Calculated properties

[SevenNet-l3i5 (machine-learned potential)] MoTiN2 (P63/mmc), Ti-site Fe (FeTi), 1 in every 8 substituted: substitutional energy = 2.86 eV
[PW91] rock-salt ScN(001) slab (Fm-3m), film thickness 11.3 Å (remark: doubtful: it includes the strain energy of another functional's geometry): surface energy γ = 1.28 J/m2